Calculated properties

HF/HCl cleavage of the Si-O bond in Si(OH)F$_2$-OH in water, associative reaction path, 1 M etchant as a preformed complex, 3 added explicit waters by LC-ωPBE-D3(BJ)/SMD//B3LYP-D4 (remark: this method missed its lab check) -> Gibbs free energy of the reactant complex relative to the separated reactants at 25 °C 17.0 kJ/mol, free energy of TS1 (Si–F formation with H transfer) relative to the isolated reactants at 25 °C 45.1 kJ/mol, G(first intermediate, adduct) − G(separated reactants) at 25 °C 20.1 kJ/mol, Gibbs free energy of the second transition state (H transfer) relative to the separated reactants at 25 °C 30.6 kJ/mol, ΔG of the second intermediate vs. separated reactants (adduct, 25 °C) 10.5 kJ/mol, TS3 free energy vs. free reactants (Si-O bond rupture, 25 °C) 26.7 kJ/mol
H$_3$PO$_4$-promoted hydrolysis of the Si-O linkage of SiH$_3$-OH in water, 3 extra explicit H2O, [etchant] = 1 M, associative pathway by ωB97M-V/C-PCM//B3LYP-D4 (remark: this method missed its lab check) -> Gibbs free energy of the reactant complex relative to the separated reactants at 25 °C 15.8 kJ/mol, ΔG(INT) vs. separated reactants (adduct, 25 °C) 59.1 kJ/mol, ΔG of the product complex vs. separated reactants (25 °C) 20.9 kJ/mol
Si-Si scission of Si(NH$_2$)$_3$-SiH$_3$ by OH⁻, aqueous phase, Si-rich SiN_x cluster model, 3 extra explicit H2O, [etchant] = 1 M, associative pathway by PBE0-D3(BJ)/SMD//B3LYP-D4 (remark: this method missed its lab check) -> Gibbs free energy of the reactant complex relative to the separated reactants at 25 °C 28.8 kJ/mol, ΔG$_{TS1}$ relative to the sum of the isolated reactants (Si–O bond making, T = 25 °C) 61.8 kJ/mol, G(first intermediate, adduct) − G(separated reactants) at 25 °C 26.2 kJ/mol, relative Gibbs energy of TS2 (Si-Si cleavage, 25 °C, separated reactants = 0) 32.1 kJ/mol, ΔG of the second intermediate vs. separated reactants (bond broken, new group bound to the center, 25 °C) -13.5 kJ/mol, ΔG(separated reactants → H-transfer TS3) at 25 °C -7.3 kJ/mol
water-only wet etch step on an oxidized Hf nitride surface (cluster HfF$_3$-NHHf(OH)$_3$, Hf-N bond hydrolyzed), hydrolytic cleavage in neat water with 3 additional explicit waters by ωB97M-V/C-PCM//B3LYP-D4 (remark: this method missed its lab check; includes the metal's uptake of water; the metal may hold too few waters; forms with a further bridge, which can be much lower, were left out) -> Gibbs free energy of the reactant complex relative to the separated reactants at 25 °C -254.0 kJ/mol, Gibbs energy of the activated complex for hafnium–nitrogen bond rupture minus that of the isolated reactants at 25 °C -181.5 kJ/mol, ΔG of the product complex vs. separated reactants (25 °C) -271.9 kJ/mol
Si-Ge bond-breaking step in wet etching of SiGe (modeled by the Si(GeH$_3$)(SiH$_3$)(OH)-GeH$_3$ cluster) by liquid water, direct pathway with no adduct intermediate, in pure water, 3 extra water molecules treated explicitly by ωB97M-V/C-PCM//B3LYP-D4 (remark: this method missed its lab check) -> Gibbs free energy of the reactant complex relative to the separated reactants at 25 °C 16.6 kJ/mol, Gibbs energy of the first transition state relative to the separated reactants (Si-O forms, Si-Ge breaks and 2 H transfers, 25 °C) 96.9 kJ/mol, G$_{rel}$ of the intermediate after bond scission and attachment of a new group to the center (25 °C, reference: separated reactants) 80.7 kJ/mol, free energy at 25 °C of the second activated complex (2 hydrogen transfers) relative to the sum of the individual reactant free energies 80.4 kJ/mol, ΔG of the product complex vs. separated reactants (25 °C) -59.7 kJ/mol
Si–C bond cleavage in the low-k organosilicate cluster model Si(OSiH$_3$)$_2$(OH)–CH$_3$ by OH⁻ with N(CH$_3$)$_4$⁺ in aqueous solution, associative reaction path, 1 M etchant as a preformed complex, 3 added explicit waters by ωB97M-V/C-PCM//B3LYP-D4 (remark: this method missed its lab check) -> Gibbs free energy of the reactant complex relative to the separated reactants at 25 °C -21.3 kJ/mol, ΔG$_{TS1}$ relative to the sum of the isolated reactants (Si–O bond making, T = 25 °C) 40.5 kJ/mol, ΔG(INT) vs. separated reactants (adduct, 25 °C) 13.5 kJ/mol, free energy of the second transition state (Si–C bond breaking and hydrogen transfer) relative to the isolated reactants at 25 °C 112.1 kJ/mol, ΔG of the product complex vs. separated reactants (25 °C) -109.8 kJ/mol
the aqueous oxidation of the Si-P bond of SiH2(OH)-PH2 (a cluster model of phosphorus-doped silicon) by H2O2 with NH3, 3 further explicit waters, etchant at 1 mol/L, its parts already together, multistep oxidation by ωB97M-V/C-PCM//B3LYP-D4 (remark: this method missed its lab check) -> Gibbs free energy of the reactant complex relative to the separated reactants at 25 °C 20.5 kJ/mol, ΔG$_{TS1}$ relative to the sum of the isolated reactants (Si–O bond making, T = 25 °C) 52.7 kJ/mol, ΔG(INT) vs. separated reactants (adduct, 25 °C) 31.5 kJ/mol, free energy of the second transition state (formation of the P-O bond, cleavage of the Si-P and O-O bonds and hydrogen transfer) with respect to the isolated reactants at 25 °C 56.4 kJ/mol, ΔG of the product complex vs. separated reactants (25 °C) -368.2 kJ/mol
breaking of the Si-O bond of Si(NH$_2$)$_2$(OH)-OSiH$_3$ by HF together with H$_3$PO$_4$ in water (silicon oxynitride cluster model), associative reaction path, 1 M etchant as a preformed complex, 3 added explicit waters by ωB97M-V/C-PCM//B3LYP-D4 (remark: this method missed its lab check) -> Gibbs free energy of the reactant complex relative to the separated reactants at 25 °C 6.1 kJ/mol, G(first intermediate, adduct) − G(separated reactants) at 25 °C -43.5 kJ/mol, Gibbs free energy of the second transition state (H transfer) relative to the separated reactants at 25 °C -37.9 kJ/mol, ΔG of the second intermediate vs. separated reactants (adduct, 25 °C) -71.1 kJ/mol, ΔG(isolated reactants → TS3) at 25 °C with the Si-O bond forming in TS3 -29.0 kJ/mol, G(INT3, adduct) − G(separated reactants) at 25 °C -58.0 kJ/mol
aqueous Ta-O scission with OH⁻ as the etching species (TaO(OH)$_2$-OTaO(OH)$_2$ cluster for Ta$_2$O$_5$), 2 more waters included explicitly, 1 mol dm⁻³ etchant, proceeds by hydrolysis by ωB97M-V/SMD//B3LYP-D4 (remark: this method missed its lab check; includes the metal's uptake of water; the metal may hold too few waters; forms with a further bridge, which can be much lower, were left out) -> Gibbs free energy of the reactant complex relative to the separated reactants at 25 °C -125.0 kJ/mol, ΔG of the product complex vs. separated reactants (25 °C) -75.0 kJ/mol
H$_3$O⁺-assisted acid hydrolysis of the Ge-Ge σ bond in GeH(OH)$_2$-GeH$_3$ in water (cluster model of germanium), 3 extra explicit H2O, [etchant] = 1 M, direct route, no adduct by r²SCAN-D4/SMD//B3LYP-D4 (remark: this method missed its lab check; probably too high, as the hydronium must stay beside the bond) -> Gibbs free energy of the reactant complex relative to the separated reactants at 25 °C 21.5 kJ/mol, first-step activation free energy measured from the separated reactants (Ge–O formation with Ge–Ge scission and H transfer, 25 °C) 181.2 kJ/mol, G$_{rel}$ of the intermediate after bond scission and attachment of a new group to the center (25 °C, reference: separated reactants) 163.0 kJ/mol, ΔG of the product complex vs. separated reactants (25 °C) 20.6 kJ/mol
the aqueous cleavage of the Ga-N bond of Ga(NH2)2(NH3)-NHGa(NH2)2(NH3) (a cluster model of GaN) by HF, 3 further explicit waters, etchant at 1 mol/L, a path on which the metal first binds the new group by LC-ωPBE-D3(BJ)/SMD//B3LYP-D4 (remark: this method missed its lab check; includes the metal's uptake of water; the metal may hold too few waters; forms with a further bridge, which can be much lower, were left out) -> Gibbs free energy of the reactant complex relative to the separated reactants at 25 °C -167.6 kJ/mol, ΔG$_{TS1}$ relative to the sum of the isolated reactants (Ga–F bond making, T = 25 °C) -117.7 kJ/mol, Gibbs energy with respect to the infinitely separated reactants of the intermediate with the bond intact and a new group other than water coordinated to the metal at 25 °C -137.4 kJ/mol, G(TS2) − G(separated reactants) for the Ga–N bond-breaking step at 25 °C -97.0 kJ/mol, ΔG of the product complex vs. separated reactants (25 °C) -152.3 kJ/mol
cleavage of the Si–O bond by H$_3$PO$_4$ in water for the SiF$_3$-OSi(OH)$_3$ cluster model of SiO$_2$, 2 extra explicit H2O, [etchant] = 1 M, associative pathway by r²SCAN-D4/SMD//B3LYP-D4 (remark: this method missed its lab check) -> Gibbs free energy of the reactant complex relative to the separated reactants at 25 °C 4.3 kJ/mol, ΔG$_{TS1}$ relative to the sum of the isolated reactants (Si–O bond making, T = 25 °C) 10.4 kJ/mol, G(first intermediate, adduct) − G(separated reactants) at 25 °C -5.9 kJ/mol, Gibbs free energy change ΔG on going from the separated reactants to the second TS (Si–O bond formation) at 25 °C 21.1 kJ/mol, ΔG of the second intermediate vs. separated reactants (adduct, 25 °C) 13.2 kJ/mol, ΔG(TS3, 2 H transfers) vs. separated reactants at 25 °C 37.4 kJ/mol
Si-O bond breaking by acid hydrolysis (H$_3$O⁺, aqueous) in the Si(CH$_3$)(OH)$_2$-OSiH$_3$ cluster model of a low-dielectric-constant organosilicate, 4 extra explicit H2O, [etchant] = 1 M, associative pathway by PBE0-D3(BJ)/SMD//B3LYP-D4 (remark: this method missed its lab check; probably too high, as the hydronium must stay beside the bond) -> Gibbs free energy of the reactant complex relative to the separated reactants at 25 °C 15.7 kJ/mol, ΔG(INT) vs. separated reactants (adduct, 25 °C) 81.4 kJ/mol, Gibbs free energy of TS2 (Si–O bond cleavage with H transfer) relative to the separated reactants at 25 °C 82.1 kJ/mol, ΔG of the product complex vs. separated reactants (25 °C) 36.9 kJ/mol
Ge-O bond-breaking reaction in wet etching of Ge silicate by aqueous HCl (cluster model GeF$_3$-OSi(OH)$_3$), associative reaction path, 1 M etchant as a preformed complex, 3 added explicit waters by LC-ωPBE-D3(BJ)/SMD//B3LYP-D4 (remark: this method missed its lab check) -> Gibbs free energy of the reactant complex relative to the separated reactants at 25 °C 16.2 kJ/mol, G(first intermediate, adduct) − G(separated reactants) at 25 °C -32.6 kJ/mol, Gibbs free energy change ΔG on going from the separated reactants to the second TS (Ge–O bond formation) at 25 °C -12.9 kJ/mol, ΔG of the second intermediate vs. separated reactants (adduct, 25 °C) -27.1 kJ/mol, G(INT3, adduct) − G(separated reactants) at 25 °C -35.4 kJ/mol, ΔG$_{IM4}$ relative to the sum of the isolated reactants (adduct, T = 25 °C) -13.9 kJ/mol
aqueous cleavage of the Si-O bond of SiF3-OAs(OH)2 (a cluster model of arsenic-doped oxide) by water (helped by H3PO4), 3 extra explicit H2O, [etchant] = 1 M, associative pathway by PBE0-D3(BJ)/SMD//B3LYP-D4 (remark: this method missed its lab check) -> Gibbs free energy of the reactant complex relative to the separated reactants at 25 °C 12.0 kJ/mol
the aqueous cleavage of the Si-C bond of Si(OH)3-CH3 (a cluster model of a low-k organosilicate) by F⁻, 2 further explicit waters, etchant at 1 mol/L, associative path by ωB97M-V/C-PCM//B3LYP-D4 (remark: this method missed its lab check) -> Gibbs free energy of the reactant complex relative to the separated reactants at 25 °C -4.7 kJ/mol, ΔG$_{TS1}$ relative to the sum of the isolated reactants (Si–F bond making, T = 25 °C) 43.2 kJ/mol, ΔG(INT) vs. separated reactants (adduct, 25 °C) 26.6 kJ/mol, free energy of the second transition state (Si–C bond breaking and hydrogen transfer) relative to the isolated reactants at 25 °C 139.9 kJ/mol, ΔG of the product complex vs. separated reactants (25 °C) -66.6 kJ/mol
Si–Si bond oxidation by H$_2$O$_2$ in the presence of NH$_3$ in water (SiH(SiH$_3$)F-SiH$_3$ cluster model of Si), microsolvated by 3 additional waters, 1 M etchant with its components preassociated, oxidation via a stepwise route by ωB97M-V/C-PCM//B3LYP-D4 (remark: this method missed its lab check) -> Gibbs free energy of the reactant complex relative to the separated reactants at 25 °C 20.1 kJ/mol, ΔG(INT) vs. separated reactants (adduct, 25 °C) 7.8 kJ/mol, G$_{rel}$ of TS2 (Si–O formation, Si–Si and O–O scission, 2 × H transfer, 25 °C, zero at isolated reactants) 41.7 kJ/mol, ΔG of the product complex vs. separated reactants (25 °C) -516.4 kJ/mol
In-O bond-breaking step in wet etching of In$_2$O$_3$ (modeled by the In(OH)F(H$_2$O)-OIn(OH)$_2$(H$_2$O) cluster) by liquid water, hydrolytic cleavage in neat water with 3 additional explicit waters by ωB97M-V/SMD//B3LYP-D4 (remark: this method missed its lab check; includes the metal's uptake of water; the metal may hold too few waters; forms with a further bridge, which can be much lower, were left out) -> Gibbs free energy of the reactant complex relative to the separated reactants at 25 °C -61.5 kJ/mol, Gibbs energy of the activated complex for indium–oxygen bond rupture minus that of the isolated reactants at 25 °C -23.7 kJ/mol, ΔG of the product complex vs. separated reactants (25 °C) -32.9 kJ/mol
Si-Si bond of Si(OH)-Si at a corner of an H-terminated ten-atom silicon cluster (a (111) surface model), oxidized by the ClO⁻ anion in water, +3 explicit H2O, 1 M etchant, 1-step oxidation by ωB97M-V/C-PCM//B3LYP-D4 (remark: this method missed its lab check) -> Gibbs free energy of the reactant complex relative to the separated reactants at 25 °C 14.5 kJ/mol, Gibbs energy of the transition state relative to the separated reactants (2 Si-O bonds form, Si-Si breaks and O-Cl breaks, 25 °C) 35.9 kJ/mol, ΔG of the product complex vs. separated reactants (25 °C) -471.3 kJ/mol
cleavage of the Hf–O bond by HF in water for the Hf(OH)F$_2$-OHf(OH)$_3$ cluster model of HfO$_2$, plus 3 explicit H2O, etchant conc. 1 M, route beginning with attachment of the incoming group to the metal by r²SCAN-D4/SMD//B3LYP-D4 (remark: this method missed its lab check; includes the metal's uptake of water; the metal may hold too few waters; forms with a further bridge, which can be much lower, were left out) -> Gibbs free energy of the reactant complex relative to the separated reactants at 25 °C -97.1 kJ/mol, free energy of TS1 (Hf–F formation with H transfer) relative to the isolated reactants at 25 °C -76.6 kJ/mol, Gibbs energy with respect to the infinitely separated reactants of the intermediate with the bond intact and a new group other than water coordinated to the metal at 25 °C -160.1 kJ/mol, G(TS2) − G(separated reactants) for the Hf–O bond-breaking step at 25 °C -101.5 kJ/mol, ΔG of the product complex vs. separated reactants (25 °C) -120.5 kJ/mol
reaction SiF$_3$-SiH(SiH$_3$)$_2$ + H2O (Si-Si cleavage, aqueous, Si cluster model), microsolvated by 3 additional waters, in pure water, associative channel by r²SCAN-D4/SMD//B3LYP-D4 (remark: this method missed its lab check) -> Gibbs free energy of the reactant complex relative to the separated reactants at 25 °C 19.1 kJ/mol, ΔG$_{TS1}$ relative to the sum of the isolated reactants (Si–O bond making, T = 25 °C) 22.9 kJ/mol, G(first intermediate, adduct) − G(separated reactants) at 25 °C 3.3 kJ/mol, Gibbs free energy change ΔG on going from the separated reactants to the second TS (Si–O bond formation) at 25 °C 37.5 kJ/mol, ΔG of the second intermediate vs. separated reactants (adduct, 25 °C) 22.8 kJ/mol, ΔG(TS3, Si–O cleavage + H transfer) vs. separated reactants at 25 °C 33.1 kJ/mol
the aqueous cleavage of the Al-O bond of Al(OH)2(H2O)-OSi(OH)3 (a cluster model of a silicate of Al) by acid hydrolysis with H3O⁺, 3 further explicit waters, etchant at 1 mol/L, hydrolysis by PBE0-D3(BJ)/SMD//B3LYP-D4 (remark: this method missed its lab check; includes the metal's uptake of water; the metal may hold too few waters; forms with a further bridge, which can be much lower, were left out) -> Gibbs free energy of the reactant complex relative to the separated reactants at 25 °C -15.1 kJ/mol, ΔG of the product complex vs. separated reactants (25 °C) 8.4 kJ/mol
aqueous oxidation of an edge SiF$_2$-Si linkage in an H-terminated 10-atom Si cluster that represents the (100) surface, by H$_2$O$_2$ in the presence of the F⁻ ion, microsolvated by 3 additional waters, 1 M etchant with its components preassociated, oxidation via a stepwise route by ωB97M-V/SMD//B3LYP-D4 (remark: this method missed its lab check) -> Gibbs free energy of the reactant complex relative to the separated reactants at 25 °C 2.8 kJ/mol, ΔG$_{TS1}$ relative to the sum of the isolated reactants (Si–F bond making, T = 25 °C) 4.9 kJ/mol, ΔG(INT) vs. separated reactants (adduct, 25 °C) -17.6 kJ/mol, Gibbs energy of the second transition state relative to the separated reactants (2 Si-O bonds form, Si-Si breaks, O-O breaks and 3 H transfers, 25 °C) 48.9 kJ/mol, ΔG of the product complex vs. separated reactants (25 °C) -539.6 kJ/mol
the aqueous oxidation of the Si-H bond of Si(GeH3)3-H (a cluster model of SiGe) by H2O2 with NH3, 3 further explicit waters, etchant at 1 mol/L, its parts already together, multistep oxidation by ωB97M-V/C-PCM//B3LYP-D4 (remark: this method missed its lab check) -> Gibbs free energy of the reactant complex relative to the separated reactants at 25 °C 42.7 kJ/mol, ΔG$_{TS1}$ relative to the sum of the isolated reactants (Si–O bond making, T = 25 °C) 71.1 kJ/mol, ΔG(INT) vs. separated reactants (adduct, 25 °C) 52.9 kJ/mol, ΔG of the product complex vs. separated reactants (25 °C) -378.3 kJ/mol
HF-induced splitting of AlCl2(H2O)-PH2 (AlP model cluster) at its Al–P bond under aqueous conditions, 3 further explicit waters, etchant at 1 mol/L, a path on which the metal first binds the new group by r²SCAN-D4/SMD//B3LYP-D4 (remark: this method missed its lab check; includes the metal's uptake of water; the metal may hold too few waters) -> Gibbs free energy of the reactant complex relative to the separated reactants at 25 °C -2.8 kJ/mol, Gibbs energy of TS1 with respect to the separated reactants at 25 °C, step with 3 H transfers -1.9 kJ/mol, Gibbs free energy of Int-1 referenced to reactants at infinite separation, bond whole, no new group besides water on the metal, T = 25 °C -77.0 kJ/mol, free energy of the Al–F bond-forming/H-transfer transition state TS2 at 25 °C relative to the reactants at infinite separation -19.9 kJ/mol, Gibbs free energy change at 25 °C from the separated reactants to the second intermediate, with the bond intact and a new non-water ligand on the metal center -98.3 kJ/mol, ΔG of the product complex vs. separated reactants (25 °C) -121.1 kJ/mol
aqueous Si-C hydrolysis of low-k OSG (cluster model Si(OH)$_3$-CH$_3$), direct pathway with no adduct intermediate, in pure water, 2 extra water molecules treated explicitly by LC-ωPBE-D3(BJ)/SMD//B3LYP-D4 (remark: this method missed its lab check) -> Gibbs free energy of the reactant complex relative to the separated reactants at 25 °C 17.0 kJ/mol, Gibbs energy of the transition state relative to the separated reactants (Si-O forms, Si-C breaks and 3 H transfers, 25 °C) 216.2 kJ/mol, ΔG of the product complex vs. separated reactants (25 °C) -69.7 kJ/mol
silicon–carbon bond rupture by HF together with a second HF in water for the Si(OH)F$_2$–CH$_3$ cluster representing a low-k organosilicate, associative reaction path, 1 M etchant as a preformed complex, 3 added explicit waters by LC-ωPBE-D3(BJ)/SMD//B3LYP-D4 (remark: this method missed its lab check) -> Gibbs free energy of the reactant complex relative to the separated reactants at 25 °C 30.0 kJ/mol, ΔG(INT) vs. separated reactants (adduct, 25 °C) 55.6 kJ/mol, Gibbs energy at 25 °C of the second activated complex (Si–C bond scission and 3 hydrogen transfers) taking the separated reactants as zero 149.3 kJ/mol, ΔG of the product complex vs. separated reactants (25 °C) -81.3 kJ/mol
aqueous cleavage of the In-O bond of In(OH)$_2$(H$_2$O)-OSn(OH)$_3$ (a cluster model of an oxide of In, Ga, Zn or Sn, such as IGZO or ITO) by HF, plus 3 explicit H2O, etchant conc. 1 M, route beginning with attachment of the incoming group to the metal by ωB97M-V/C-PCM//B3LYP-D4 (remark: this method missed its lab check; includes the metal's uptake of water; the metal may hold too few waters; forms with a further bridge, which can be much lower, were left out) -> Gibbs free energy of the reactant complex relative to the separated reactants at 25 °C -102.8 kJ/mol, G(TS1) − ΣG(isolated reactants) at 25 °C (In–F bond formation and 2 H transfers) -84.5 kJ/mol, G(TS2) − G(separated reactants) for the In–O bond-breaking step at 25 °C -94.3 kJ/mol
SiH$_2$(GeH$_3$)-GeH$_3$ + HO$_2$⁻ reaction in aqueous solution (Si–Ge bond oxidation, SiGe cluster model), multi-step oxidation in 1 M etchant, no added explicit water molecules by DLPNO-CCSD(T)/CBS//B3LYP-D4 plus ωB97M-V/SMD solvation (remark: this method missed its lab check; with so few waters the separated reactants lie too high, so the etchant seems too reactive) -> Gibbs free energy of the reactant complex relative to the separated reactants at 25 °C 24.2 kJ/mol, ΔG(INT) vs. separated reactants (adduct, 25 °C) -15.8 kJ/mol, G$_{rel}$ of TS2 (Ge–O formation, Si–Ge and O–O scission, 25 °C, zero at isolated reactants) 5.7 kJ/mol, ΔG of the product complex vs. separated reactants (25 °C) -434.6 kJ/mol
breaking of the Si-N bond of Si(OSiH$_3$)$_2$(NH$_2$)-NHSiH$_3$ by HF together with HCl in water (silicon oxynitride cluster model), associative reaction path, 1 M etchant as a preformed complex, 3 added explicit waters by LC-ωPBE-D3(BJ)/SMD//B3LYP-D4 (remark: this method missed its lab check) -> Gibbs free energy of the reactant complex relative to the separated reactants at 25 °C -18.5 kJ/mol, free energy of TS1 (Si–F formation with H transfer) relative to the isolated reactants at 25 °C -3.0 kJ/mol, G(first intermediate, adduct) − G(separated reactants) at 25 °C -37.0 kJ/mol, Gibbs free energy of the second transition state (H transfer) relative to the separated reactants at 25 °C -38.9 kJ/mol, ΔG of the second intermediate vs. separated reactants (adduct, 25 °C) -52.5 kJ/mol, ΔG(isolated reactants → TS3) at 25 °C with the Si-O bond forming in TS3 -41.2 kJ/mol
Si–C bond cleavage in the low-k organosilicate cluster model Si(OH)$_2$F–CH$_3$ by OH⁻ with N(CH$_3$)$_4$⁺ in aqueous solution, associative reaction path, 1 M etchant as a preformed complex, 3 added explicit waters by r²SCAN-D4/SMD//B3LYP-D4 (remark: this method missed its lab check) -> Gibbs free energy of the reactant complex relative to the separated reactants at 25 °C -26.7 kJ/mol, ΔG$_{TS1}$ relative to the sum of the isolated reactants (Si–O bond making, T = 25 °C) 27.9 kJ/mol, ΔG(INT) vs. separated reactants (adduct, 25 °C) 4.1 kJ/mol, free energy of the second transition state (Si–C bond breaking and hydrogen transfer) relative to the isolated reactants at 25 °C 101.0 kJ/mol, ΔG of the product complex vs. separated reactants (25 °C) -114.7 kJ/mol
Si-O bond-breaking step in wet etching of SiO$_2$ (modeled by the SiF$_3$-OSiH$_3$ cluster) by liquid water, microsolvated by 6 additional waters, in pure water, associative channel by PBE0-D3(BJ)/SMD//B3LYP-D4 (remark: this method missed its lab check) -> Gibbs free energy of the reactant complex relative to the separated reactants at 25 °C 27.4 kJ/mol, G(first intermediate, adduct) − G(separated reactants) at 25 °C -0.9 kJ/mol, Gibbs free energy of the second transition state (H transfer) relative to the separated reactants at 25 °C -0.3 kJ/mol, ΔG of the second intermediate vs. separated reactants (adduct, 25 °C) -4.2 kJ/mol, ΔG of the product complex vs. separated reactants (25 °C) 3.8 kJ/mol